Q: What does BEEF-vdW give for ZrTiPbO2 (space group Cmcm) (remark: doubtful)?
A: The E_f is -1.9 eV/atom.

Q: What does PET-OMat-S (machine-learned potential) give for PbSnS2 (space group R-3m)?
A: The E_f is -0.5 eV/atom.

Task: estimate the hybrid DFT (HSE06) result for In4NPSb2 (space group I-4).
Answer: E_f -0.1 eV/atom

Task: estimate the hybrid DFT (HSE06) result for ZnIn2O2Se2 (space group C2).
Answer: E_f -1.0 eV/atom

In the lab, Li3PO4 (lithiophosphatite) shows a formation enthalpy of -2092 kJ/mol (298 K).
Q: What does hybrid DFT (HSE06) give for Li3PO4 (space group P-43m)?
A: The E_f is -2.4 eV/atom.

Q: What does DFT (PBEsol) give for Nb3ZrTi2N6 (space group P4/mmm)?
A: The E_f is -1.5 eV/atom.

Task: estimate the DFT (r2SCAN) result for HfNbCN (space group P-6m2).
Answer: E_f -1.2 eV/atom

Task: estimate the hybrid DFT (HSE06) result for Ga5Sn (space group Cmmm) (remark: doubtful: it relaxed to a cell whose proportions differ from the given one's by over 8%).
Answer: E_f 0.1 eV/atom